Relaxed structures from a DFT study of an N dangling bond (backed by two Si) near the interface of Si3N4 on GaN(1-100)

They can include metastable forms and reference structures, such as a clean host or a free molecule. Learned potentials proposed many of the starting structures, and made any amorphous part.

A periodic cell (Ga80H17N150Si50, charge +1), relaxed in r2SCAN:
297
Lattice="12.7344 0 0 0 10.3688 0 -0.7444 -0.0573 24.4299" pbc="T T T"
Ga 4.688 2.425 0.46
Ga 10.947 2.442 0.54
Ga 7.791 2.6 0.455
N 4.553 4.469 0.53
N 1.424 9.609 0.611
Ga 1.469 2.526 0.672
N 1.3 4.572 0.692
N 7.706 4.617 0.689
N 10.844 9.689 0.694
N 10.841 4.456 0.754
Ga 1.276 7.691 0.916
Ga 4.559 7.749 0.936
Ga 10.832 7.726 0.945
N 4.74 9.69 0.858
Ga 7.71 7.72 0.982
N 7.771 9.655 0.983
N 9.342 1.951 1.543
Ga 12.54 10.334 1.528
N 3.098 1.928 1.603
N 12.548 1.918 1.56
N 6.257 1.994 1.578
Ga 2.956 5.131 1.585
Ga 3.036 10.339 1.646
Ga 9.355 0.014 1.742
Ga 6.117 5.123 1.683
Ga 9.281 5.134 1.744
Ga 12.45 5.139 1.701
N 2.914 7.085 1.746
Ga 6.225 0.058 1.802
N 6.102 7.06 1.841
N 12.418 7.099 1.846
N 9.281 7.075 1.884
Ga 12.524 2.539 3.443
Ga 9.34 2.555 3.449
N 2.97 4.511 3.443
N 12.527 9.715 3.423
Ga 3.025 2.558 3.452
Ga 6.183 2.571 3.459
N 6.13 4.509 3.508
N 9.308 4.494 3.55
N 12.494 4.49 3.516
N 2.977 9.695 3.474
Ga 2.938 7.733 3.57
Ga 6.128 7.749 3.626
Ga 12.479 7.758 3.623
N 6.168 9.711 3.589
N 9.356 9.713 3.555
Ga 9.311 7.751 3.655
N 1.401 1.929 4.371
N 4.594 1.928 4.412
N 7.762 1.93 4.412
N 10.937 1.924 4.394
Ga 1.373 5.138 4.409
Ga 4.537 5.152 4.431
Ga 1.377 10.345 4.384
Ga 4.553 10.347 4.445
Ga 10.963 10.345 4.427
Ga 10.911 5.14 4.464
Ga 7.717 5.152 4.464
N 1.354 7.095 4.48
N 4.522 7.105 4.494
N 7.711 7.102 4.53
N 10.903 7.095 4.533
Ga 7.763 10.352 4.476
Ga 1.386 2.556 6.237
N 1.374 9.698 6.229
Ga 4.573 2.568 6.263
Ga 7.749 2.564 6.271
Ga 10.934 2.551 6.26
N 1.38 4.508 6.256
N 4.551 4.518 6.271
N 7.721 4.51 6.292
N 10.911 4.5 6.297
Ga 1.363 7.739 6.303
Ga 4.538 7.75 6.319
Ga 7.719 7.746 6.344
Ga 10.906 7.736 6.345
N 4.543 9.705 6.271
N 7.751 9.7 6.288
N 10.951 9.694 6.265
Ga 6.147 -0.017 7.167
N -0.198 1.914 7.187
N 2.973 1.93 7.185
N 6.156 1.936 7.211
N 9.344 1.919 7.195
Ga -0.216 5.131 7.195
Ga 9.311 5.137 7.224
Ga 2.964 5.151 7.204
Ga 6.135 5.156 7.221
N 2.948 7.104 7.222
N 6.123 7.11 7.245
N 9.305 7.09 7.246
N 12.509 7.087 7.218
Ga -0.195 10.329 7.189
Ga 2.949 10.345 7.177
Ga 9.353 10.334 7.174
Ga -0.195 2.531 9.046
Ga 9.342 2.548 9.049
Ga 2.979 2.58 9.031
N -0.214 4.482 9.032
Ga -0.245 7.721 9.04
Ga 2.948 7.752 9.042
N -0.185 9.677 9.027
N 2.956 9.708 9.011
N 6.148 9.72 8.98
N 9.341 9.675 8.986
Ga 6.16 2.588 9.065
N 2.98 4.528 9.052
N 6.141 4.53 9.061
N 9.289 4.495 9.064
Ga 9.282 7.722 9.074
Ga 6.127 7.765 9.072
Ga 4.562 0.029 9.87
Ga 7.754 -0.023 9.872
Ga 10.907 5.09 9.944
N 10.888 7.043 9.936
N 1.348 7.088 9.945
Ga 10.932 10.286 9.907
N 1.415 1.905 9.99
N 7.758 1.939 10
N 10.944 1.871 9.969
N 4.551 1.987 10.009
Ga 1.374 5.129 9.958
Ga 7.705 5.149 10.037
Ga 4.571 5.171 10.011
N 4.529 7.122 9.981
N 7.689 7.101 10.037
Ga 1.394 10.321 9.99
N 7.753 9.679 11.646
N 4.61 9.775 11.646
Ga 1.291 7.734 11.743
N 10.941 9.584 11.693
Ga 1.452 2.524 11.829
Ga 10.971 2.455 11.821
N 10.895 4.398 11.752
N 1.399 4.469 11.785
Ga 10.829 7.643 11.752
Ga 4.479 7.817 11.774
Ga 7.791 2.592 11.857
Ga 4.559 2.67 11.867
N 7.652 4.545 11.905
N 4.601 4.617 11.883
Ga 7.641 7.753 11.885
N 1.427 9.691 11.856
Ga 6.218 0.049 12.54
N -0.311 6.965 12.634
Ga 9.355 10.147 12.616
N 6.167 1.967 12.655
Ga -0.241 4.963 12.704
N 2.847 7.106 12.707
Ga -0.233 10.249 12.747
N 9.377 1.731 12.795
N -0.102 1.852 12.75
Ga 9.326 4.953 12.779
Ga 2.935 5.17 12.761
N 9.266 6.94 12.765
Ga 3.13 10.333 12.764
N 5.993 7.367 12.937
N 3.027 1.927 12.975
Ga 6.112 5.292 13.036
H 6.157 2.152 13.66
H 11.963 9.898 14.137
Si 2.662 7.987 14.23
N 3.839 9.171 14.155
N 8.94 9.195 14.215
N -0.324 4.045 14.349
Si -0.304 7.439 14.292
N 9.29 3.881 14.372
N 3.152 4.352 14.417
Si 9.27 7.528 14.435
Si 5.446 8.539 14.35
N 6.38 9.951 14.37
Si 9.58 2.191 14.509
Si -0.112 2.384 14.455
Si 2.904 2.662 14.638
N 1.051 8.46 14.624
N 6.011 4.994 14.99
N 10.874 7.564 14.965
N 11.162 1.781 15.134
Si 7.866 10.044 15.209
N 1.394 2.147 15.392
N 0.26 6.296 15.415
Si 4.465 4.42 15.519
N 8.418 6.326 15.487
H 11.171 0.86 15.557
N 8.582 1.224 15.641
N 2.862 7.134 15.685
N 4.271 2.648 15.789
Si -0.375 4.828 15.844
N 5.568 7.572 15.758
Si 9.175 4.687 15.851
Si 6.755 6.299 16.026
H 10.929 7.4 15.965
Si 1.26 7.439 16.094
H 7.315 3.52 16.472
N 10.764 4.861 16.516
N 7.681 9.058 16.581
Si 4.181 7.103 16.686
H 6.721 8.739 16.688
N 2.212 0.104 16.889
N 8.249 3.557 16.882
N 4.25 5.361 16.997
Si 1.609 1.755 17.13
H 1.584 4.855 17.094
N 0.636 4.513 17.226
Si 8.644 1.88 17.308
Si 4.421 2.241 17.45
N 0.78 8.004 17.578
H 9.891 9.744 17.661
Si 1.027 9.709 17.846
N 6.624 6.241 17.869
N 12.035 9.943 17.947
N 4.773 0.599 18.005
Si 8.505 9.459 17.999
N 2.846 2.522 18.125
Si 10.841 5.355 18.124
N 3.82 8.093 18.068
Si 3.419 9.845 18.088
N 5.637 3.284 18.211
Si 5.395 5.087 18.23
N 7.723 0.668 18.323
N 0.227 2.008 18.267
N 10.092 2.11 18.285
N 10.865 7.049 18.318
Si 12.066 8.206 18.481
Si 11.5 1.047 18.709
Si 0.358 3.713 18.714
H 2.419 6.136 18.924
Si 6.178 0.263 19.02
N 9.312 5.127 18.98
N 8.405 8.058 19.005
N 11.563 4.232 19.237
N 2.08 9.847 19.23
Si 6.797 7.457 19.33
Si 9.952 3.519 19.415
Si 9.499 6.827 19.417
Si 3.464 7.028 19.432
N 5.966 8.982 19.365
N 4.87 5.931 19.727
Si 2.769 2.907 19.841
Si 5.802 2.771 19.883
N 1.567 4.185 19.898
H 7.463 4.448 19.973
N -0.15 8.355 20.09
H 5.347 8.952 20.175
N 11.051 0.459 20.371
N 5.995 1.174 20.498
N 4.325 3.318 20.452
Si 1.483 8.936 20.519
N 6.928 3.852 20.609
N 2.839 7.852 20.821
N 9.447 2.828 20.933
H 12.088 3.354 20.939
N 2.144 1.833 21
N 9.984 6.884 21.021
N 6.939 7.184 21.023
Si 4.876 4.813 21.124
H 10.719 6.197 21.217
Si 11.872 9.499 21.18
H 2.825 1.195 21.393
Si 1.774 4.994 21.444
N -0.618 2.532 21.532
Si 10.622 1.713 21.563
N 0.696 9.789 21.808
Si 8.022 3.234 21.885
N 3.386 5.189 21.851
Si 0.976 2.323 22.145
Si 5.887 1.007 22.298
N 1.206 6.396 22.363
Si 9.775 7.82 22.402
Si 6.942 8.247 22.403
H 11.568 3.932 22.452
Si 2.636 7.489 22.518
N 10.984 9.044 22.544
N 1.206 3.937 22.633
N 8.512 9.03 22.644
N 5.585 4.838 22.723
N 5.736 9.583 22.661
N 7.122 2.096 22.902
N 8.464 4.594 22.856
N 11.458 4.869 22.851
N 2.689 9.197 23.112
N 10.155 1.321 23.198
N 4.429 1.263 23.3
Si 0.335 5.213 23.435
Si 4.074 5.284 23.435
Si 9.841 10.021 23.392
Si 1.213 10.089 23.388
Si 7.016 5.348 23.496
Si 4.193 9.929 23.538
N 1.031 1.401 23.56
Si 9.957 5.151 23.586
N 9.87 6.814 23.748
N 3.755 6.924 23.675
N 6.902 7.048 23.656
H 0.005 6.789 24.093
H 6.972 9.848 24.425

A periodic cell (Ga80H17N150Si50, net moment 1 μB), relaxed in r2SCAN:
297
Lattice="12.7344 0 0 0 10.3688 0 -0.7444 -0.0573 24.4299" pbc="T T T"
H 7.728 10.022 0.031
Ga 4.681 2.515 0.484
Ga 10.966 2.494 0.547
Ga 7.806 2.676 0.487
N 4.576 4.542 0.49
N 1.434 9.655 0.608
Ga 1.473 2.576 0.668
N 10.856 4.508 0.741
N 1.313 4.624 0.673
N 7.724 4.703 0.672
N 10.864 9.741 0.705
Ga 1.293 7.737 0.912
Ga 4.571 7.809 0.924
Ga 7.738 7.774 0.927
Ga 10.857 7.777 0.944
N 4.736 9.763 0.877
N 7.785 9.711 0.999
Ga 12.556 0.011 1.542
N 9.356 2.003 1.543
N 3.099 1.986 1.603
N 12.561 1.964 1.562
N 6.266 2.053 1.578
Ga 2.97 5.181 1.571
Ga 3.031 0.027 1.663
Ga 6.126 5.19 1.672
Ga 9.303 5.192 1.743
Ga 12.471 5.181 1.697
N 2.934 7.134 1.734
Ga 6.235 0.113 1.82
Ga 9.374 0.064 1.759
N 6.132 7.126 1.806
N 12.438 7.141 1.839
N 9.292 7.13 1.863
Ga 12.533 2.573 3.449
N 2.98 4.551 3.429
N 12.537 9.747 3.426
Ga 3.026 2.598 3.458
Ga 6.19 2.614 3.465
Ga 9.351 2.593 3.457
N 9.316 4.532 3.54
N 12.503 4.524 3.508
N 6.138 4.553 3.49
N 2.982 9.73 3.478
Ga 2.948 7.768 3.567
Ga 6.144 7.787 3.61
Ga 9.318 7.788 3.648
Ga 12.491 7.79 3.624
N 6.175 9.748 3.594
N 9.366 9.748 3.562
Ga 1.383 0.005 4.394
Ga 10.973 0.004 4.436
N 1.408 1.957 4.373
N 4.599 1.96 4.407
N 7.769 1.963 4.41
N 10.946 1.952 4.394
Ga 1.382 5.165 4.408
Ga 4.544 5.184 4.426
Ga 4.558 0.009 4.451
Ga 7.771 0.015 4.482
Ga 7.725 5.183 4.462
Ga 10.921 5.168 4.464
N 1.365 7.121 4.474
N 4.537 7.135 4.478
N 7.72 7.131 4.52
N 10.91 7.122 4.522
Ga 1.388 2.57 6.243
N 1.377 9.71 6.233
Ga 4.574 2.583 6.265
Ga 7.752 2.58 6.274
Ga 10.938 2.566 6.265
N 1.383 4.522 6.252
N 4.554 4.534 6.264
N 7.724 4.527 6.287
N 10.914 4.515 6.294
Ga 10.91 7.75 6.342
Ga 1.367 7.752 6.303
Ga 4.544 7.764 6.313
Ga 7.723 7.761 6.341
N 4.546 9.719 6.271
N 7.754 9.715 6.288
N 10.955 9.707 6.268
Ga 2.951 -0.017 7.181
Ga 6.148 -0.008 7.169
N -0.196 1.921 7.191
N 2.977 1.937 7.187
N 6.158 1.946 7.209
N 9.347 1.927 7.197
Ga -0.213 5.138 7.197
Ga 9.314 5.146 7.224
Ga 2.966 5.158 7.202
Ga 6.137 5.165 7.219
N -0.221 7.093 7.215
N 2.955 7.111 7.216
N 6.127 7.117 7.239
N 9.309 7.098 7.241
Ga -0.192 10.336 7.194
Ga 9.355 10.343 7.178
Ga 2.976 2.572 9.034
N -0.216 4.476 9.035
Ga -0.245 7.715 9.04
Ga 2.947 7.746 9.04
N -0.187 9.67 9.029
N 2.954 9.7 9.014
N 6.145 9.714 8.978
N 9.339 9.671 8.987
Ga -0.197 2.525 9.051
Ga 9.34 2.544 9.051
Ga 6.157 2.582 9.065
N 2.976 4.52 9.05
N 6.138 4.526 9.06
N 9.288 4.491 9.064
Ga 9.282 7.717 9.072
Ga 6.126 7.76 9.07
Ga 4.559 0.016 9.871
Ga 10.905 5.079 9.948
N 10.888 7.031 9.934
N 1.349 7.074 9.946
Ga 7.749 10.338 9.871
Ga 10.93 10.276 9.908
N 1.412 1.891 9.996
N 7.756 1.93 10.002
N 10.941 1.861 9.976
N 4.549 1.973 10.01
Ga 1.371 5.115 9.962
Ga 7.704 5.14 10.035
Ga 4.564 5.158 10.007
N 4.527 7.109 9.981
N 7.687 7.09 10.034
Ga 1.39 10.306 9.993
N 4.601 9.749 11.648
N 7.742 9.662 11.641
Ga 10.826 7.623 11.749
Ga 1.287 7.707 11.747
N 10.935 9.565 11.691
Ga 10.958 2.432 11.828
Ga 1.443 2.498 11.833
N 1.389 4.443 11.794
N 10.887 4.376 11.759
Ga 4.471 7.791 11.775
Ga 4.55 2.641 11.864
Ga 7.785 2.57 11.857
N 7.646 4.524 11.906
N 4.584 4.591 11.88
Ga 7.637 7.737 11.882
N 1.419 9.662 11.861
Ga 6.21 0.025 12.545
N -0.314 6.939 12.639
Ga 9.344 10.118 12.614
N 6.159 1.946 12.655
Ga -0.252 4.934 12.712
N 2.837 7.069 12.727
Ga -0.244 10.22 12.745
N 9.366 1.701 12.808
N -0.111 1.823 12.761
Ga 9.318 4.932 12.785
Ga 2.925 5.13 12.77
N 9.263 6.918 12.755
Ga 3.119 10.296 12.761
N 5.987 7.339 12.936
N 3.018 1.884 12.981
Ga 6.098 5.259 13.003
H 6.149 2.128 13.661
H 11.964 9.861 14.139
Si 2.649 7.957 14.242
N 3.822 9.14 14.162
N 8.949 9.175 14.21
Si -0.315 7.399 14.3
Si 5.433 8.518 14.341
N 9.291 3.843 14.379
N -0.334 4.008 14.361
N 3.142 4.282 14.423
Si 9.271 7.518 14.42
N 6.349 9.937 14.377
Si 9.568 2.152 14.522
Si -0.126 2.347 14.463
Si 2.893 2.591 14.638
N 1.038 8.426 14.643
N 5.989 4.921 14.962
N 10.865 7.493 14.967
N 11.152 1.743 15.149
Si 7.854 10.002 15.188
N 1.384 2.1 15.405
N 0.265 6.257 15.421
Si 4.453 4.34 15.51
N 8.412 6.281 15.451
H 11.162 0.812 15.553
N 8.566 1.179 15.665
N 2.849 7.122 15.717
N 5.554 7.503 15.73
N 4.268 2.561 15.803
Si 9.178 4.651 15.852
Si -0.376 4.795 15.853
Si 6.749 6.223 15.934
H 10.913 7.264 15.952
Si 1.242 7.408 16.106
H 7.347 3.448 16.42
N 10.762 4.855 16.532
N 7.649 9.011 16.544
H 6.696 8.668 16.619
Si 4.184 7.044 16.678
N 2.226 0.062 16.886
N 8.253 3.514 16.886
N 4.201 5.284 16.995
Si 1.615 1.725 17.139
H 1.598 4.806 17.072
N 0.65 4.472 17.222
Si 8.646 1.834 17.318
Si 4.446 2.127 17.463
N 0.764 7.968 17.599
N 6.611 6.101 17.747
H 9.847 9.564 17.772
Si 1.011 9.68 17.833
N 12.023 9.926 17.94
Si 8.429 9.326 17.992
N 4.811 0.468 18.119
N 2.882 2.447 18.142
Si 10.819 5.352 18.14
N 3.896 8.058 18.092
Si 3.398 9.798 18.101
N 5.669 3.184 18.187
Si 5.394 4.962 18.153
N 0.238 1.986 18.279
N 10.086 2.08 18.296
N 7.726 0.552 18.41
N 10.819 7.051 18.352
Si 12.041 8.196 18.497
Si 11.505 1.032 18.719
Si 0.363 3.698 18.72
N 8.209 7.894 18.931
N 9.295 5.098 18.996
H 2.564 6.016 18.998
Si 6.224 0.223 19.182
N 11.563 4.222 19.225
Si 6.604 7.185 19.227
N 2.058 9.825 19.219
Si 9.959 3.499 19.414
Si 9.419 6.809 19.398
Si 3.507 7.02 19.461
N 5.091 5.995 19.678
Si 2.78 2.911 19.84
N 5.943 8.842 19.803
Si 5.823 2.77 19.885
N 1.58 4.181 19.888
H 7.527 4.372 19.895
N -0.162 8.353 20.1
H 4.954 8.873 20.061
N 11.068 0.472 20.378
N 4.353 3.386 20.391
Si 1.471 8.936 20.523
N 5.993 1.204 20.574
N 6.957 3.868 20.583
N 2.887 7.906 20.806
N 9.456 2.836 20.941
N 6.541 7.94 20.874
N 2.175 1.858 21.02
H 12.086 3.418 20.958
N 9.793 6.927 21.031
Si 4.932 4.84 21.106
Si 11.87 9.511 21.186
H 10.486 6.203 21.255
H 2.845 1.223 21.436
Si 1.817 5.032 21.435
N -0.602 2.579 21.523
Si 10.657 1.74 21.568
N 3.443 5.287 21.773
N 0.696 9.791 21.812
Si 8.048 3.281 21.898
Si 0.989 2.383 22.147
N 1.236 6.448 22.329
Si 5.859 1.133 22.388
Si 9.719 7.892 22.415
H 11.583 3.981 22.46
Si 2.661 7.544 22.511
Si 6.896 8.494 22.488
N 10.964 9.075 22.537
N 1.264 3.988 22.635
N 5.631 4.915 22.681
N 8.508 9.153 22.686
N 8.486 4.668 22.83
N 11.48 4.932 22.83
N 5.731 9.762 22.797
N 7.123 2.191 22.933
N 2.706 9.266 23.103
N 10.186 1.371 23.203
N 4.37 1.393 23.315
Si 0.367 5.269 23.409
Si 4.1 5.359 23.389
Si 1.213 10.134 23.387
Si 9.863 10.082 23.413
Si 7.046 5.431 23.487
N 1.018 1.443 23.55
Si 9.984 5.213 23.582
N 6.918 7.134 23.55
Si 4.16 10.051 23.584
N 9.875 6.873 23.742
N 3.786 6.991 23.655
H 0.045 6.845 24.073

A periodic cell (Ga80H17N150Si50, charge +1), relaxed in HSE06:
297
Lattice="12.7344 0 0 0 10.3688 0 -0.7444 -0.0573 24.4299" pbc="T T T"
H 7.721 10.01 0.028
Ga 4.683 2.513 0.486
Ga 10.963 2.491 0.544
Ga 7.805 2.679 0.485
N 4.579 4.543 0.497
N 1.44 9.661 0.617
Ga 1.476 2.576 0.662
N 10.858 4.506 0.74
N 1.319 4.627 0.674
N 7.726 4.704 0.674
N 10.867 9.744 0.707
Ga 1.3 7.737 0.908
Ga 4.572 7.81 0.921
Ga 7.741 7.771 0.918
Ga 10.861 7.777 0.936
N 4.733 9.763 0.88
N 7.784 9.709 0.997
Ga 12.558 0.013 1.537
N 9.355 2.003 1.547
N 3.098 1.988 1.606
N 12.562 1.966 1.562
N 6.267 2.054 1.583
Ga 2.974 5.186 1.569
Ga 3.032 0.028 1.659
Ga 6.129 5.194 1.668
Ga 9.307 5.195 1.736
Ga 12.473 5.185 1.688
N 2.938 7.137 1.739
Ga 6.236 0.112 1.812
Ga 9.372 0.061 1.751
N 6.133 7.128 1.805
N 12.441 7.144 1.836
N 9.295 7.133 1.86
Ga 12.534 2.577 3.445
N 2.982 4.555 3.43
N 12.538 9.752 3.426
Ga 3.027 2.601 3.457
Ga 6.191 2.617 3.464
Ga 9.352 2.596 3.454
N 9.319 4.537 3.537
N 12.506 4.529 3.504
N 6.14 4.558 3.489
N 2.982 9.736 3.479
Ga 2.951 7.771 3.566
Ga 6.147 7.79 3.606
Ga 9.32 7.79 3.642
Ga 12.493 7.791 3.617
N 6.175 9.754 3.592
N 9.367 9.753 3.559
Ga 1.384 0.007 4.393
Ga 4.56 0.012 4.448
Ga 10.973 0.007 4.432
N 1.408 1.962 4.374
N 4.6 1.965 4.408
N 7.77 1.967 4.411
N 10.947 1.956 4.393
Ga 1.383 5.169 4.404
Ga 4.547 5.188 4.425
Ga 7.772 0.017 4.478
Ga 7.728 5.186 4.458
Ga 10.923 5.171 4.459
N 1.367 7.127 4.474
N 4.54 7.14 4.479
N 7.723 7.136 4.518
N 10.913 7.127 4.521
Ga 1.389 2.574 6.242
N 1.378 9.716 6.232
Ga 4.575 2.587 6.264
Ga 7.754 2.583 6.273
Ga 10.939 2.569 6.263
N 1.384 4.527 6.25
N 4.556 4.539 6.263
N 7.726 4.531 6.284
N 10.916 4.519 6.29
Ga 1.369 7.755 6.302
Ga 4.547 7.767 6.313
Ga 7.725 7.764 6.339
Ga 10.912 7.752 6.34
N 4.547 9.724 6.269
N 7.755 9.72 6.286
N 10.956 9.712 6.265
Ga 2.953 -0.015 7.18
Ga 6.15 -0.006 7.168
N -0.195 1.926 7.189
N 2.977 1.942 7.185
N 6.159 1.95 7.208
N 9.349 1.932 7.194
Ga -0.212 5.142 7.196
Ga 9.316 5.149 7.223
Ga 2.967 5.161 7.202
Ga 6.14 5.168 7.219
N -0.22 7.098 7.214
N 2.956 7.115 7.216
N 6.13 7.122 7.239
N 9.311 7.102 7.239
Ga -0.192 10.339 7.193
Ga 9.357 10.345 7.176
Ga 2.976 2.574 9.035
N -0.214 4.479 9.033
N 2.976 4.523 9.047
Ga -0.243 7.717 9.041
Ga 2.949 7.747 9.042
N -0.186 9.674 9.026
N 2.956 9.703 9.01
N 6.146 9.718 8.976
N 9.341 9.675 8.983
Ga -0.196 2.528 9.052
Ga 9.342 2.546 9.051
Ga 6.159 2.584 9.066
N 6.139 4.528 9.058
N 9.29 4.494 9.061
Ga 9.284 7.719 9.073
Ga 6.128 7.761 9.072
Ga 4.561 0.015 9.873
N 10.89 7.034 9.934
N 1.35 7.078 9.948
Ga 7.751 10.338 9.871
Ga 10.931 10.277 9.908
N 1.413 1.893 9.994
N 7.757 1.933 9.997
N 10.943 1.864 9.974
N 4.549 1.975 10.007
Ga 1.372 5.117 9.964
Ga 7.706 5.141 10.037
Ga 10.907 5.081 9.95
Ga 4.566 5.159 10.007
N 4.528 7.111 9.981
N 7.69 7.092 10.031
Ga 1.392 10.306 9.992
N 4.603 9.748 11.645
N 7.745 9.662 11.637
N 10.937 9.565 11.688
Ga 10.96 2.434 11.832
Ga 1.442 2.497 11.837
N 1.391 4.442 11.791
N 10.889 4.376 11.758
Ga 10.829 7.622 11.755
Ga 1.29 7.705 11.754
Ga 4.471 7.791 11.781
Ga 4.553 2.637 11.868
Ga 7.785 2.567 11.859
N 7.646 4.521 11.904
N 4.586 4.586 11.875
Ga 7.643 7.738 11.885
N 1.423 9.662 11.856
Ga 6.213 0.017 12.545
N 6.16 1.938 12.65
N -0.309 6.937 12.638
Ga 9.346 10.117 12.614
Ga -0.25 4.933 12.715
N 9.264 6.914 12.749
N 2.841 7.062 12.724
Ga -0.241 10.218 12.743
N 9.366 1.703 12.802
N -0.111 1.824 12.76
Ga 9.319 4.928 12.789
Ga 2.928 5.125 12.77
Ga 3.122 10.292 12.761
N 5.991 7.333 12.93
N 3.018 1.883 12.977
Ga 6.098 5.256 13.006
H 6.151 2.118 13.653
N 3.829 9.127 14.145
H 11.964 9.837 14.136
Si 2.654 7.948 14.244
N 8.949 9.164 14.198
Si -0.313 7.396 14.301
Si 5.439 8.508 14.336
N 9.294 3.838 14.377
N -0.331 4.012 14.363
N 3.151 4.277 14.418
Si 9.269 7.508 14.419
N 6.355 9.924 14.373
Si 9.569 2.149 14.521
Si -0.124 2.35 14.464
Si 2.893 2.592 14.642
N 1.044 8.42 14.638
N 5.984 4.919 14.958
N 10.864 7.479 14.96
N 11.153 1.737 15.136
Si 7.862 9.992 15.184
N 1.384 2.1 15.404
N 0.265 6.26 15.429
N 8.407 6.269 15.441
H 11.166 0.811 15.543
Si 4.452 4.34 15.515
N 8.574 1.169 15.659
N 2.852 7.128 15.724
N 5.555 7.5 15.726
N 4.26 2.565 15.811
Si 9.175 4.643 15.853
Si -0.381 4.797 15.857
Si 6.743 6.218 15.933
H 10.914 7.234 15.939
Si 1.243 7.416 16.11
H 7.345 3.442 16.429
N 10.757 4.856 16.533
N 7.662 8.997 16.535
H 6.71 8.652 16.603
Si 4.189 7.045 16.684
N 2.217 0.066 16.901
N 8.256 3.5 16.882
N 4.203 5.286 16.995
Si 1.611 1.728 17.143
H 1.581 4.809 17.085
N 0.638 4.466 17.226
Si 8.646 1.82 17.314
Si 4.436 2.131 17.473
N 0.758 7.977 17.599
N 6.604 6.106 17.744
H 9.848 9.565 17.789
Si 1.004 9.686 17.851
Si 8.426 9.319 17.991
N 12.016 9.925 17.954
N 4.801 0.477 18.131
N 2.872 2.454 18.146
Si 10.818 5.344 18.144
N 3.898 8.061 18.097
Si 3.392 9.802 18.109
N 5.663 3.188 18.193
Si 5.392 4.965 18.158
N 0.236 1.979 18.282
N 10.078 2.07 18.301
N 7.715 0.545 18.396
N 10.823 7.042 18.365
Si 12.037 8.196 18.503
Si 11.5 1.032 18.728
Si 0.355 3.689 18.723
N 8.206 7.886 18.927
N 9.294 5.091 18.996
H 2.58 6 19.006
Si 6.219 0.225 19.182
N 11.554 4.207 19.226
Si 6.601 7.19 19.224
N 2.058 9.823 19.229
Si 9.95 3.491 19.413
Si 9.416 6.803 19.399
Si 3.513 7.018 19.463
N 5.103 6.002 19.681
Si 2.771 2.915 19.841
N 5.946 8.846 19.807
Si 5.812 2.77 19.889
N 1.571 4.183 19.893
H 7.514 4.372 19.906
H 4.953 8.872 20.045
N -0.163 8.361 20.104
N 11.075 0.484 20.389
N 4.344 3.392 20.392
Si 1.469 8.929 20.528
N 5.996 1.208 20.579
N 6.939 3.875 20.593
N 2.882 7.9 20.807
N 9.443 2.831 20.942
H 12.08 3.409 20.949
N 6.542 7.969 20.859
N 2.164 1.859 21.016
N 9.78 6.923 21.034
Si 4.941 4.84 21.106
Si 11.871 9.518 21.189
H 10.473 6.202 21.259
H 2.82 1.206 21.418
Si 1.824 5.028 21.437
N -0.613 2.592 21.548
Si 10.65 1.746 21.576
N 3.45 5.299 21.772
N 0.697 9.781 21.822
Si 8.039 3.28 21.901
Si 0.985 2.382 22.146
N 1.241 6.437 22.337
Si 5.858 1.133 22.392
Si 9.712 7.892 22.414
H 11.594 3.991 22.455
Si 2.663 7.531 22.507
Si 6.894 8.496 22.481
N 10.954 9.079 22.531
N 1.275 3.983 22.64
N 5.629 4.913 22.687
N 8.505 9.152 22.698
N 8.487 4.662 22.836
N 11.489 4.935 22.843
N 5.733 9.766 22.805
N 7.117 2.193 22.944
N 2.708 9.257 23.108
N 10.176 1.373 23.212
N 4.372 1.389 23.325
Si 0.376 5.261 23.408
Si 4.102 5.359 23.39
Si 1.22 10.132 23.39
Si 9.858 10.081 23.412
Si 7.048 5.43 23.485
N 6.917 7.133 23.544
N 1.021 1.44 23.551
Si 9.986 5.213 23.58
Si 4.16 10.048 23.585
N 9.87 6.871 23.741
N 3.784 6.987 23.66
H 0.05 6.866 24.061
